amorphous In-Ga-Zn oxide (In:Ga:Zn = 1:3:6), O atom (bonded to 1 In and 3 Zn; 3.45 Å from the defect) at interstitial H (charge -1; as H on metal; nearest metals Ga at 1.7 Å, Zn at 1.8 Å, Ga at 2.2 Å, Ga at 2.6 Å and In at 3.5 Å) by r²SCAN (remark: not checked against measurements; a learned potential made the glass; usually not the lowest form at this charge; without the cell's charged background, about 0.2 eV higher per unit of positive charge; with the core hole its sign may differ) -> initial-state contribution to the O 1s binding energy shift from the average over O atoms in the defect-free film -0.04 eV, O 1s BE shift (initial state only, same atom, defective minus pristine) -0.07 eV
amorphous InGaZnO4, O atom (neighbours Ga at 1.78 Å (which has 4 O), In at 2.07 Å (6 O), In at 2.36 Å (6 O); 2.98 Å from the defect) at an O vacancy holding two H (charge 0; as two H on metals; the missing O was bonded to 2 In and 1 Zn; nearest metals In at 2.0 Å, In at 2.4 Å, Zn at 3.2 Å, Ga at 3.3 Å and Ga at 3.6 Å) by r²SCAN (remark: not checked against measurements; a learned potential made the glass; with the core hole its sign may differ) -> initial-state contribution to the O 1s binding energy shift from the average over O atoms in the defect-free film -0.45 eV, O 1s BE shift (initial state only, same atom, defective minus pristine) -0.52 eV
amorphous Ga2O3, O atom (of a hydroxyl; neighbours Ga at 1.86 Å (which has 4 O), Ga at 1.96 Å (5 O); H at 0.994 Å; 0.99 Å from the defect) at interstitial H (charge +1; as a hydroxyl; nearest metals Ga at 2.4 Å, Ga at 2.5 Å, Ga at 2.6 Å, Ga at 2.7 Å and Ga at 3.2 Å) by r²SCAN (remark: not checked against measurements; a learned potential made the glass; without the cell's charged background, about 0.2 eV higher per unit of positive charge; with the core hole its sign may differ) -> initial-state contribution to the O 1s binding energy shift from the average over O atoms in the defect-free film 0.93 eV, O 1s BE shift (initial state only, same atom, defective minus pristine) 0.96 eV
amorphous mixed oxide of indium, gallium and zinc in the atomic proportions 1:1:2, O atom (bonded to 2 Ga and 1 Zn; 3.73 Å from the defect) at interstitial H (charge +1; as a hydroxyl; nearest metals Zn at 2.6 Å, In at 2.6 Å, In at 2.8 Å, Zn at 2.8 Å and Ga at 3.0 Å) by r²SCAN (remark: not checked against measurements; a learned potential made the glass; without the cell's charged background, about 0.2 eV higher per unit of positive charge; with the core hole its sign may differ) -> initial-state contribution to the O 1s binding energy shift from the average over O atoms in the defect-free film -0.11 eV, O 1s BE shift (initial state only, same atom, defective minus pristine) 0.12 eV
amorphous mixed oxide of indium, gallium and zinc in the atomic proportions 2:2:1, O atom (bonded to 1 In, 1 Ga and 1 Zn; 2.56 Å from the defect) at interstitial H (charge -1; as H on metal; nearest metals In at 1.8 Å, In at 1.9 Å, Ga at 2.7 Å, Ga at 3.2 Å and In at 3.4 Å) by r²SCAN (remark: not checked against measurements; a learned potential made the glass; usually not the lowest form at this charge; without the cell's charged background, about 0.2 eV higher per unit of positive charge; with the core hole its sign may differ) -> initial-state contribution to the O 1s binding energy shift from the average over O atoms in the defect-free film -0.88 eV, O 1s BE shift (initial state only, same atom, defective minus pristine) -0.44 eV
amorphous indium zinc oxide with an atomic In:Zn ratio of 1:3, O atom (bonded to 1 In and 4 Zn; to 1 In and 3 Zn without the defect; 3.36 Å from the defect) at an O vacancy (charge +2; the missing O was bonded to 2 In and 2 Zn; nearest metals In at 1.6 Å, Zn at 2.8 Å, In at 2.8 Å, Zn at 3.2 Å and Zn at 3.2 Å) by r²SCAN (remark: not checked against measurements; a learned potential made the glass; includes a lasting rearrangement of the glass; without the cell's charged background, about 0.2 eV higher per unit of positive charge; with the core hole its sign may differ) -> initial-state contribution to the O 1s binding energy shift from the average over O atoms in the defect-free film 0.48 eV, O 1s BE shift (initial state only, same atom, defective minus pristine) 0.17 eV
amorphous mixed oxide of indium, gallium and zinc in the atomic proportions 3:2:1, O atom (bonded to 2 In and 2 Ga; 2.43 Å from the defect) at interstitial H (charge -1; as H on metal; nearest metals In at 1.9 Å, In at 1.9 Å, Zn at 2.7 Å, In at 3.2 Å and In at 3.3 Å) by r²SCAN (remark: not checked against measurements; a learned potential made the glass; usually not the lowest form at this charge; without the cell's charged background, about 0.2 eV higher per unit of positive charge; with the core hole its sign may differ) -> initial-state contribution to the O 1s binding energy shift from the average over O atoms in the defect-free film -0.19 eV, O 1s BE shift (initial state only, same atom, defective minus pristine) -0.38 eV
amorphous Ga-Zn oxide (Ga:Zn = 1:5), O atom (bonded to 4 Zn; 3.51 Å from the defect) at an O vacancy (charge +2; the missing O was bonded to 1 Ga and 3 Zn; nearest metals Zn at 2.1 Å, Zn at 2.2 Å, Zn at 2.3 Å, Ga at 2.4 Å and Zn at 3.5 Å) by r²SCAN (remark: not checked against measurements; a learned potential made the glass; includes a lasting rearrangement of the glass; without the cell's charged background, about 0.2 eV higher per unit of positive charge; with the core hole its sign may differ) -> initial-state contribution to the O 1s binding energy shift from the average over O atoms in the defect-free film -0.17 eV, O 1s BE shift (initial state only, same atom, defective minus pristine) -0.13 eV
glassy In₂O₃, O atom (bonded to 3 In; 3.06 Å from the defect) at an O vacancy (charge 0; the missing O was bonded to 3 In; nearest metals In at 1.7 Å, In at 2.1 Å, In at 2.3 Å, In at 3.3 Å and In at 4.0 Å) by r²SCAN (remark: not checked against measurements; a learned potential made the glass; the structure isn't a minimum in HSE06; it may ionize in a larger cell; with the core hole its sign may differ) -> initial-state contribution to the O 1s binding energy shift from the average over O atoms in the defect-free film -0.11 eV, O 1s BE shift (initial state only, same atom, defective minus pristine) -0.01 eV
amorphous mixed oxide of indium, gallium and zinc in the atomic proportions 2:3:1, O atom (bonded to 3 In and 1 Ga; 2.49 Å from the defect) at interstitial H (charge -1; as H on metal; nearest metals In at 1.8 Å, In at 2.1 Å, Ga at 2.9 Å, In at 3.0 Å and Ga at 3.4 Å) by r²SCAN (remark: not checked against measurements; a learned potential made the glass; usually not the lowest form at this charge; without the cell's charged background, about 0.2 eV higher per unit of positive charge; with the core hole its sign may differ) -> initial-state contribution to the O 1s binding energy shift from the average over O atoms in the defect-free film 0.31 eV, O 1s BE shift (initial state only, same atom, defective minus pristine) -0.18 eV
amorphous mixed oxide of indium, gallium and zinc in the atomic proportions 5:1:3, O atom (bonded to 3 In and 1 Zn; 3.40 Å from the defect) at interstitial H (charge -1; as H on metal; nearest metals In at 1.9 Å, In at 1.9 Å, In at 2.5 Å, In at 2.8 Å and Zn at 3.3 Å) by r²SCAN (remark: not checked against measurements; a learned potential made the glass; usually not the lowest form at this charge; without the cell's charged background, about 0.2 eV higher per unit of positive charge; with the core hole its sign may differ) -> initial-state contribution to the O 1s binding energy shift from the average over O atoms in the defect-free film -0.20 eV, O 1s BE shift (initial state only, same atom, defective minus pristine) -0.05 eV
amorphous In-Ga-Zn oxide (In:Ga:Zn = 3:1:2), O atom (bonded to 2 In and 1 Zn; 3.60 Å from the defect) at an O vacancy (charge 0; the missing O was bonded to 1 In, 1 Ga and 2 Zn; nearest metals Ga at 1.8 Å, Zn at 1.9 Å, Zn at 2.4 Å, In at 2.5 Å and In at 3.4 Å) by r²SCAN (remark: not checked against measurements; a learned potential made the glass; with the core hole its sign may differ) -> initial-state contribution to the O 1s binding energy shift from the average over O atoms in the defect-free film 0.00 eV, O 1s BE shift (initial state only, same atom, defective minus pristine) -0.10 eV
amorphous In-Ga-Zn oxide (In:Ga:Zn = 2:1:2), O atom (bonded to 1 In, 1 Ga and 1 Zn; 2.47 Å from the defect) at an O vacancy (charge 0; the missing O was bonded to 2 In and 2 Zn; nearest metals Zn at 1.8 Å, In at 1.9 Å, Zn at 2.2 Å, In at 2.5 Å and In at 2.9 Å) by r²SCAN (remark: not checked against measurements; a learned potential made the glass; it may ionize in a larger cell; with the core hole its sign may differ) -> initial-state contribution to the O 1s binding energy shift from the average over O atoms in the defect-free film -0.13 eV, O 1s BE shift (initial state only, same atom, defective minus pristine) 0.18 eV
amorphous mixed oxide of indium, gallium and zinc in the atomic proportions 1:3:2, O atom (neighbours Ga at 1.89 Å (which has 3 O), Zn at 2.02 Å (4 O), Zn at 2.04 Å (4 O), In at 2.26 Å (6 O); 2.75 Å from the defect) at interstitial H (charge -1; as H on metal; nearest metals Ga at 1.6 Å, Ga at 2.5 Å, Zn at 2.8 Å, Zn at 2.9 Å and Zn at 3.4 Å) by r²SCAN (remark: not checked against measurements; a learned potential made the glass; usually not the lowest form at this charge; includes a lasting rearrangement of the glass; without the cell's charged background, about 0.2 eV higher per unit of positive charge; with the core hole its sign may differ) -> initial-state contribution to the O 1s binding energy shift from the average over O atoms in the defect-free film 0.06 eV, O 1s BE shift (initial state only, same atom, defective minus pristine) -0.40 eV
amorphous In-Zn oxide (In:Zn = 5:1), O atom (bonded to 4 In; 3.99 Å from the defect) at an O vacancy (charge 0; the missing O was bonded to 4 In; nearest metals In at 2.0 Å, In at 2.1 Å, In at 2.3 Å, In at 2.4 Å and In at 3.5 Å) by r²SCAN (remark: not checked against measurements; a learned potential made the glass; it may ionize in a larger cell; with the core hole its sign may differ) -> initial-state contribution to the O 1s binding energy shift from the average over O atoms in the defect-free film 0.43 eV, O 1s BE shift (initial state only, same atom, defective minus pristine) -0.08 eV
amorphous In-Ga-Zn oxide (In:Ga:Zn = 2:1:1), O atom (bonded to 1 In and 2 Zn; 3.66 Å from the defect) at an O vacancy (charge +2; the missing O was bonded to 3 In and 1 Zn; nearest metals In at 2.2 Å, In at 2.6 Å, Zn at 2.7 Å, In at 2.7 Å and In at 3.3 Å) by r²SCAN (remark: not checked against measurements; a learned potential made the glass; includes a lasting rearrangement of the glass; without the cell's charged background, about 0.2 eV higher per unit of positive charge; with the core hole its sign may differ) -> initial-state contribution to the O 1s binding energy shift from the average over O atoms in the defect-free film -0.47 eV, O 1s BE shift (initial state only, same atom, defective minus pristine) -0.01 eV
amorphous mixed oxide of indium, gallium and zinc in the atomic proportions 4:2:3, O atom (bonded to 1 In, 1 Ga and 1 Zn; 3.61 Å from the defect) at interstitial H (charge +1; as a hydroxyl; nearest metals Ga at 2.3 Å, Zn at 2.4 Å, Ga at 2.8 Å, In at 3.1 Å and Zn at 3.2 Å) by r²SCAN (remark: not checked against measurements; a learned potential made the glass; without the cell's charged background, about 0.2 eV higher per unit of positive charge; with the core hole its sign may differ) -> initial-state contribution to the O 1s binding energy shift from the average over O atoms in the defect-free film -0.08 eV, O 1s BE shift (initial state only, same atom, defective minus pristine) 0.01 eV
amorphous indium gallium oxide with an atomic In:Ga ratio of 3:1, O atom (bonded to 3 Ga; 3.33 Å from the defect) at an O vacancy holding one H (charge -1; as H on metal; the missing O was bonded to 1 In and 2 Ga; nearest metals Ga at 1.8 Å, In at 2.0 Å, Ga at 2.7 Å, Ga at 3.0 Å and Ga at 3.5 Å) by r²SCAN (remark: not checked against measurements; a learned potential made the glass; it may ionize in a larger cell; metals trap two of the electrons, and in HSE06 such forms are almost never as stable as charge +1; without the cell's charged background, about 0.2 eV higher per unit of positive charge; with the core hole its sign may differ) -> initial-state contribution to the O 1s binding energy shift from the average over O atoms in the defect-free film 0.30 eV, O 1s BE shift (initial state only, same atom, defective minus pristine) 0.00 eV
amorphous gallium zinc oxide with an atomic Ga:Zn ratio of 2:1, O atom (bonded to 2 Ga and 1 Zn; 3.50 Å from the defect) at an O vacancy holding one H (charge +1; as H on metal; the missing O was bonded to 2 Ga and 1 Zn; nearest metals Ga at 1.8 Å, Zn at 2.0 Å, Ga at 2.5 Å, Zn at 3.1 Å and Ga at 3.3 Å) by r²SCAN (remark: not checked against measurements; a learned potential made the glass; without the cell's charged background, about 0.2 eV higher per unit of positive charge; with the core hole its sign may differ) -> initial-state contribution to the O 1s binding energy shift from the average over O atoms in the defect-free film 0.27 eV, O 1s BE shift (initial state only, same atom, defective minus pristine) 0.03 eV
amorphous mixed oxide of indium, gallium and zinc in the atomic proportions 3:1:1, O atom (bonded to 2 In and 2 Zn; 3.57 Å from the defect) at an O vacancy (charge 0; the missing O was bonded to 2 In and 1 Zn; nearest metals In at 1.3 Å, In at 2.2 Å, Zn at 2.8 Å, Ga at 3.2 Å and In at 3.5 Å) by r²SCAN (remark: not checked against measurements; a learned potential made the glass; includes a lasting rearrangement of the glass; with the core hole its sign may differ) -> initial-state contribution to the O 1s binding energy shift from the average over O atoms in the defect-free film 0.02 eV, O 1s BE shift (initial state only, same atom, defective minus pristine) 0.01 eV
amorphous indium gallium oxide with an atomic In:Ga ratio of 1:1, O atom (of a hydroxyl; neighbours Ga at 2.04 Å (which has 5 O), In at 2.09 Å (6 O); H at 0.982 Å; 0.98 Å from the defect) at interstitial H (charge +1; as a hydroxyl; nearest metals In at 2.7 Å, Ga at 2.7 Å, In at 2.7 Å, Ga at 2.8 Å and In at 2.9 Å) by r²SCAN (remark: not checked against measurements; a learned potential made the glass; includes a lasting rearrangement of the glass; without the cell's charged background, about 0.2 eV higher per unit of positive charge; with the core hole its sign may differ) -> initial-state contribution to the O 1s binding energy shift from the average over O atoms in the defect-free film -0.06 eV, O 1s BE shift (initial state only, same atom, defective minus pristine) 0.32 eV
amorphous indium zinc oxide with an atomic In:Zn ratio of 1:1, O atom (bonded to 3 In and 1 Zn; 3.42 Å from the defect) at interstitial H (charge -1; as a hydroxyl; nearest metals Zn at 2.4 Å, Zn at 2.5 Å, In at 2.5 Å, In at 2.6 Å and In at 2.7 Å) by r²SCAN (remark: not checked against measurements; a learned potential made the glass; it may ionize in a larger cell; metals trap two of the electrons, and in HSE06 such forms are almost never as stable as charge +1; includes a lasting rearrangement of the glass; without the cell's charged background, about 0.2 eV higher per unit of positive charge; with the core hole its sign may differ) -> initial-state contribution to the O 1s binding energy shift from the average over O atoms in the defect-free film -0.38 eV, O 1s BE shift (initial state only, same atom, defective minus pristine) -0.97 eV
amorphous mixed oxide of indium, gallium and zinc in the atomic proportions 5:1:6, O atom (bonded to 2 In and 1 Zn; 2.03 Å from the defect) at interstitial H (charge -1; as a hydroxyl; nearest metals Zn at 2.4 Å, Ga at 2.5 Å, Zn at 2.6 Å, In at 2.8 Å and In at 3.0 Å) by r²SCAN (remark: not checked against measurements; a learned potential made the glass; it may ionize in a larger cell; metals trap two of the electrons, and in HSE06 such forms are almost never as stable as charge +1; without the cell's charged background, about 0.2 eV higher per unit of positive charge; with the core hole its sign may differ) -> initial-state contribution to the O 1s binding energy shift from the average over O atoms in the defect-free film 0.06 eV, O 1s BE shift (initial state only, same atom, defective minus pristine) 0.22 eV
amorphous In-Ga oxide (In:Ga = 1:2), O atom (bonded to 2 In and 1 Ga; to 3 In and 1 Ga without the defect; 3.11 Å from the defect) at interstitial H (charge -1; as a hydroxyl; nearest metals In at 2.6 Å, In at 2.8 Å, Ga at 2.9 Å, Ga at 3.0 Å and Ga at 3.4 Å) by r²SCAN (remark: not checked against measurements; a learned potential made the glass; metals trap two of the electrons, and in HSE06 such forms are almost never as stable as charge +1; without the cell's charged background, about 0.2 eV higher per unit of positive charge; with the core hole its sign may differ) -> initial-state contribution to the O 1s binding energy shift from the average over O atoms in the defect-free film -0.54 eV, O 1s BE shift (initial state only, same atom, defective minus pristine) -0.84 eV